RbScMgBr6 in P312
functional: DFT (LDA)
remark: doubtful: it includes the strain energy of another functional's geometry
ΔEf: -2.0 eV per atom

MgCu2SnTe4 in I-42m
functional: DFT-r2SCAN
remark: without LO-TO splitting
highest phonon wavenumber at q = 0 (without LO–TO splitting): 270 cm-1

Ta3NbAs2P2 in Cm
functional: DFT-HSE06
calculated Eg: 0.0 eV

Nb5W in C2/m
functional: DFT-r2SCAN
atomic volume: 18 Å3/atom

ordered CdI0.5Cl1.5 in Cm
functional: r2SCAN+rVV10
lowest optical-branch frequency at the BZ center (negative for an imaginary mode): 17.32 cm-1

BaVPO6 in P312
functional: MS1
ΔEf: -2.5 eV per atom

Cd2Sn2SSe2Te in Pmm2
functional: DFT-HSE06
calculated Eg: 0.0 eV

RbSi2N2I3 in Pmmn, in the RbC2N2I3 lattice
functional: DFT-PBEsol
⟨dNN⟩: 2.287 Å
mean distance between the Si site and its first-shell neighbors: 1.593 Å